Computed values

Calculations on Ru2RhNiAl4 (P4mm) with LDA (remark: doubtful) yield a density of electronic states g(E) within roughly 0.2 eV on either side of the Fermi level of 0.487 states/eV per atom. Calculations on Ta2Ge (I4/mmm) with MS-B86bl yield a density of electronic states g(E) within roughly 0.2 eV on either side of the Fermi level of 0.468 states/eV per atom and a Fermi velocity averaged over the Fermi surface of 5.447 10⁵ m/s. Calculations on MnFePt2Ni4 (Pmm2) (-0.8% biaxial strain in the (001) plane) with PBEsol yield a density of electronic states g(E) within roughly 0.2 eV on either side of the Fermi level of 0.872 states/eV per atom, a spin polarisation in the vicinity of the Fermi level of -16.36 %, a maximum local spin moment of 3.341 μB, a ΔE vs. the undeformed cell of 1.505 meV per atom and a ⟨σ∥⟩ (tension positive) of -2.343 GPa. Calculations on Ba2Li3Se2Te2 (I4/mmm) with r2SCAN yield a density of electronic states g(E) within roughly 0.2 eV on either side of the Fermi level of 0.178 states/eV per atom. With rVV10, we obtain for Si2S3Se (Fmm2) (at 12 GPa) a density of electronic states g(E) within roughly 0.2 eV on either side of the Fermi level of 0.405 states/eV per atom. Calculations on Ba2LaCoO6 (Fm-3m) (+2% biaxial strain in the (001) plane) with GAM (remark: doubtful: this method may have relaxed the cell to another structure than the given one) yield a density of electronic states g(E) within roughly 0.2 eV on either side of the Fermi level of 0.517 states/eV per atom, a spin polarisation in the vicinity of the Fermi level of -92.06 %, a ΔE vs. the undeformed cell of 1.872 meV per atom and a ⟨σ∥⟩ (tension positive) of 1.600 GPa. Calculations on ZnGeAs2 (P-4m2) with r2SCAN yield a density of electronic states g(E) within roughly 0.2 eV on either side of the Fermi level of 0.036 states/eV per atom. Calculations on Hf4ZrCo5 (P4/mmm) with r2SCAN (remark: doubtful) yield a density of electronic states g(E) within roughly 0.2 eV on either side of the Fermi level of 0.467 states/eV per atom and a spin polarisation in the vicinity of the Fermi level of 68.56 %. With r2SCAN, we obtain for Fe2Co2Al3Si (P4/mmm) (+2% uniaxial strain along [001]) a density of electronic states g(E) within roughly 0.2 eV on either side of the Fermi level of 0.602 states/eV per atom, a spin polarisation in the vicinity of the Fermi level of -37.42 % and a maximum local spin moment of 0.537 μB. With r2SCAN, we obtain for MoRu4Ge3 (I4/mmm) a density of electronic states g(E) within roughly 0.2 eV on either side of the Fermi level of 0.462 states/eV per atom and a maximum local spin moment of 1.327 μB. Calculations on CaLaRh4Ge4 (P4/mmm) with HSE06 yield a density of electronic states g(E) within roughly 0.2 eV on either side of the Fermi level of 0.303 states/eV per atom. With r²SCAN+SOC, we obtain for Y3Sc3C2 (C2/m) (C2/m order with 50% unlike pairs) a density of electronic states g(E) within roughly 0.2 eV on either side of the Fermi level of 0.994 states/eV per atom and an energy difference ΔE with respect to the C2 ordered configuration of -7.928 meV per atom. Calculations on Hf2CrMoN2 (Amm2) with PBEsol yield a density of electronic states g(E) within roughly 0.2 eV on either side of the Fermi level of 0.749 states/eV per atom, a shear modulus (VRH average) of 92.44 GPa, a modulus of elasticity (Hill average) of 243.7 GPa, a maximum local spin moment of 0.768 μB, a Voigt-Reuss-Hill Poisson ratio ν_VRH of 0.318 and a longitudinal wave velocity of the polycrystalline aggregate of 5.498 km/s. Calculations on Ta5Mn4Ni (P4/mmm) (+3% biaxial strain in the (001) plane, other dimensions held) with optB86b-vdW yield a density of electronic states g(E) within roughly 0.2 eV on either side of the Fermi level of 0.652 states/eV per atom. With LDA, we obtain for Ir5Ni3 (I-4m2) a density of electronic states g(E) within roughly 0.2 eV on either side of the Fermi level of 1.625 states/eV per atom. Calculations on LiPd2Zn (Fm-3m) with r2SCAN yield a density of electronic states g(E) within roughly 0.2 eV on either side of the Fermi level of 0.166 states/eV per atom and a Fermi velocity averaged over the Fermi surface of 10.86 10⁵ m/s. Calculations on MgZnMo2As4 (P-3m1) with TASK yield a density of electronic states g(E) within roughly 0.2 eV on either side of the Fermi level of 0.161 states/eV per atom. Calculations on ZrRu2N (P4/nmm) with PBEsol+SOC yield a density of electronic states g(E) within roughly 0.2 eV on either side of the Fermi level of 0.971 states/eV per atom, a maximum local spin moment of 0.267 μB and a maximum absolute site-resolved orbital moment m_orb of 0.025 μB. With WC, we obtain for A15 triniobium tin (+1% biaxial strain in the (001) plane) a density of electronic states g(E) within roughly 0.2 eV on either side of the Fermi level of 1.385 states/eV per atom. With r2SCAN, we obtain for Ba2LiAg3Al4 (P-4m2) a density of electronic states g(E) within roughly 0.2 eV on either side of the Fermi level of 0.584 states/eV per atom. Calculations on CaPdSi2Ge (I4mm) with optB86b-vdW yield a density of electronic states g(E) within roughly 0.2 eV on either side of the Fermi level of 0.308 states/eV per atom. Calculations on UMn2Ge2 (I4/mmm) (+2.4% biaxial strain in the (001) plane) with r2SCAN yield a density of electronic states g(E) within roughly 0.2 eV on either side of the Fermi level of 0.698 states/eV per atom, a spin polarisation in the vicinity of the Fermi level of -8.01 % and a maximum local spin moment of 3.789 μB. Calculations on Sc4AsSe3 (Cmmm) (+3% uniaxial strain along [010], other dimensions held) with PBEsol yield a density of electronic states g(E) within roughly 0.2 eV on either side of the Fermi level of 0.481 states/eV per atom, a ΔE vs. the undeformed cell of 9.770 meV per atom and a uniaxial normal stress (compression negative) of 5.248 GPa. With LDA, we obtain for Ag3Au3Sn2 (R3m) a density of electronic states g(E) within roughly 0.2 eV on either side of the Fermi level of 0.223 states/eV per atom.